First-principles data

compound	case	theory	remark	result
reduced-density amorphous InGaZnO<sub>4</sub> (ρ = 5.24 g cm⁻³)	Ga atom (with a share of the trapped electrons; neighbours O at 1.88, 1.91 and 1.93 Å; nearest metal Ga at 2.67 Å; 1.6 Å from the defect) at an O vacancy (charge 0; the missing O was bonded to 2 Ga and 1 Zn; nearest metals Ga at 1.6 Å, Ga at 1.7 Å, Zn at 2.6 Å, Ga at 3.3 Å and Zn at 3.5 Å)	HSE06 ΔSCF on r²SCAN geometries	not checked against measurements; a learned potential made the glass	core-level Ga 2p binding-energy shift (relative to its element's mean in the defect-free film) -0.02 eV
beta-gallia	F-N pair (FO–NO), charge 0, on the O site with 3 Ga at 1.84 to 1.94 Å and the O site with 4 Ga at 1.87 to 2.07 Å, atom: Ga with 5 O at 1.96 to 2.14 Å and 1 N at 1.97 Å, 2.0 Å from the defect	r²SCAN ΔSCF	such values missed their lab check, which had only other elements	core-level Ga 2p binding-energy shift (relative to the same site in the perfect crystal) -0.39 eV; core-level Ga 2p binding-energy shift (relative to the mean over Ga's sites in the perfect crystal) -0.44 eV; initial-state part of the Ga 2p shift (relative to the same site in the perfect crystal) -0.28 eV; final-state (screening) part of the Ga 2p shift (relative to the same site in the perfect crystal) -0.11 eV